DFT results

[r2SCAN+rVV10] bare W(110), reaction MoOCl4 → MoOCl3* + Cl* at a full inhibitor layer of acetylacetone (enol) (bound by Hacac → C5H7O2* + ½ H2; 2.7 per nm²), less one molecule per cell,, 1.48 nm² cell: length of the reacting Mo–Cl bond in the transition-state structure = 2.59 angstrom, length of the reacting Mo–W bond in the transition-state structure = 3.10 angstrom, length of the reacting Cl–W bond in the transition-state structure = 2.53 angstrom
[r2SCAN+rVV10] Mo (110), bare, reaction MoOCl4 → MoOCl3* + Cl* at a full inhibitor layer of trimethoxy(propyl)silane (bound by Si(nPr)(OMe)3 → SiC5H13O2* + CH2O* + ½ H2; 2.0 per nm²), 1.54 nm² cell (remark: an unconfirmed saddle; the inhibitors move aside, over an unknown barrier): smaller reactive Mo-Cl separation at the transition state = 2.46 angstrom, reacting Mo-Cl distance at the transition state (longer of two) = 2.51 angstrom, reacting molybdenum–molybdenum internuclear distance in the activated complex = 3.77 angstrom